First-principles data

compound; space group; system; theory; remark; result
brannerite-type CdV2O6; C2/m; In atom occupying a Cd lattice site (In_{Cd}), in the growth that favours it most; r²SCAN with HSE06 band edges; further charges may be stable; "formation energy at the VBM for charge state +1 -2.45 eV; formation energy at the VBM for charge state 0 0.47 eV; formation energy at the VBM for charge state -1 4.77 eV"
Y3ONS2; C2/m; Eu atom occupying an Y lattice site (EuY), site 4i at 0.2 0 0.67, in the growth that favours it most; r²SCAN with HSE06 band edges; -; "formation energy at the VBM for charge state +2 1.85 eV; formation energy at the VBM for charge state +1 1.44 eV; formation energy at the VBM for charge state 0 1.23 eV; formation energy at the VBM for charge state -1 3.18 eV"
sapphire (Al2O3); -; Ni in an interstitial position (Ni_{i}), in the growth that favours it most; r²SCAN with HSE06 band edges; -; formation energy at the VBM for charge state -2 22.65 eV
ordered WSe0.5S1.5; Pm; F atom occupying a Se lattice site (FSe), in the growth that favours it most; r²SCAN+rVV10 with HSE06 band edges; -; "formation energy at the VBM for charge state +1 1.01 eV; formation energy at the VBM for charge state 0 1.80 eV; formation energy at the VBM for charge state -1 3.03 eV"
ScI3; R-3; interstitial I (I_{i}), in the growth that favours it most; r²SCAN+rVV10 with HSE06 band edges; -; "formation energy at the VBM for charge state +1 1.81 eV; formation energy at the VBM for charge state 0 3.01 eV; formation energy at the VBM for charge state -1 4.68 eV"
ordered MgSiAs1.5P0.5; C2; O atom occupying an As lattice site (OAs), site 2a at 0 0.7 0, in the growth that favours it most; r²SCAN with HSE06 band edges; -; "formation energy at the VBM for charge state +1 1.66 eV; formation energy at the VBM for charge state 0 2.48 eV; formation energy at the VBM for charge state -1 3.54 eV"
LiBaAs; P-6m2; Ge on As's site, in the growth that favours it most; r²SCAN+rVV10 with HSE06 band edges; -; "formation energy at the VBM for charge state +3 0.90 eV; formation energy at the VBM for charge state +2 0.73 eV; formation energy at the VBM for charge state +1 0.62 eV; formation energy at the VBM for charge state 0 0.82 eV; formation energy at the VBM for charge state -1 1.47 eV"
cubic BAs; F-43m; missing B atom (VB), in the growth that favours it most; r²SCAN with HSE06 band edges; further charges may be stable; "formation energy at the VBM for charge state 0 2.56 eV; formation energy at the VBM for charge state -1 3.33 eV; formation energy at the VBM for charge state -2 4.57 eV; formation energy at the VBM for charge state -3 6.44 eV"
Hf2ON2; P1; interstitial Hf, in the growth that favours it most; r²SCAN with HSE06 band edges; further charges may be stable; formation energy at the VBM for charge state -2 13.60 eV
MoSeS; P-3m1; Ni atom occupying a Mo lattice site (NiMo), in the growth that favours it most; r²SCAN+rVV10 with HSE06 band edges; further charges may be stable; formation energy at the VBM for charge state -4 7.21 eV
dolomite-type MgSn(BO3)2; -; missing Mg atom (VMg), in the growth that favours it most; r²SCAN with HSE06 band edges; further charges may be stable; "formation energy at the VBM for charge state -1 6.56 eV; formation energy at the VBM for charge state -2 8.81 eV"
BeZnSi2P4; I-4; Zn antisite on the Be site (ZnBe), in the growth that favours it most; r²SCAN with HSE06 band edges; -; formation energy at the VBM for charge state 0 0.02 eV
Sr2P2S6; P21/c; N atom occupying a S lattice site (NS), site 4e at 0.09 0.2 0.94, in the growth that favours it most; r²SCAN with HSE06 band edges; -; "formation energy at the VBM for charge state +1 1.87 eV; formation energy at the VBM for charge state 0 2.52 eV; formation energy at the VBM for charge state -1 3.79 eV"
hexagonal La2O3; P-3m1; Cl atom occupying an O lattice site (ClO), site 1a at 0 0 0, in the growth that favours it most; r²SCAN with HSE06 band edges; further charges may be stable; formation energy at the VBM for charge state +1 -3.12 eV
NaP; P212121; C on P's site, site 4a at 0.11 0.56 0.53, in the growth that favours it most; r²SCAN with HSE06 band edges; -; "formation energy at the VBM for charge state +3 2.72 eV; formation energy at the VBM for charge state +2 2.31 eV; formation energy at the VBM for charge state +1 2.17 eV; formation energy at the VBM for charge state 0 2.62 eV; formation energy at the VBM for charge state -1 3.52 eV"
delafossite CuInO2; R-3m; V on Cu's site, in the growth that favours it most; r²SCAN with HSE06 band edges; further charges may be stable; "formation energy at the VBM for charge state +3 3.95 eV; formation energy at the VBM for charge state +2 3.09 eV; formation energy at the VBM for charge state +1 3.61 eV"